{"formula": "rhombohedral ordered Si1.5Ge1.5N4", "sg": "R-3m, no. 166", "xc": "DFT (r2SCAN)", "volume [Å³/atom]": 9.0}
{"formula": "Ag3AuTeSe", "sg": "R3", "case": "+0.8% biaxial strain in the (0001) plane", "xc": "DFT (PBEsol)", "remark": "without LO-TO splitting", "highest zone-center phonon frequency [cm-1]": 197}